Crystal; Space group; System; Method; Remark; Result
β-V₂O₅; -; Ge dopant on an O site (site 5 of 5), 1 in 20; r2SCAN+D3(BJ); -; "a-axis length 6.279 angstrom; lattice constant b 3.641 angstrom; unit cell dimension c 7.024 angstrom; avg. dopant–NN distance (2 neighbors) 1.841 angstrom; volume change per atom 2.237 %"
Ti3PtSe6; R-3; neutral O interstitial, 30-atom cell, from the pure elements; vdW-DF2; doubtful: it includes the strain energy of another functional's geometry; defect formation energy -1.27 eV